Simulation summary

formula, space group, theory, remark, ΔH_mix relative to Sn2GeSiO8 (Pm) and Zr2GeSiO8 (Pm) [meV per atom]
ZrSnGeSiO8, Pm, HSE06, doubtful: it includes the strain energy of another functional's geometry, 2.785